According to DFT-r2SCAN, the (100) face of CdMgSb$_2$ (P2$_1$2$_1$2$_1$, #19) has an E$_{surf}$ of 0.5 J m⁻².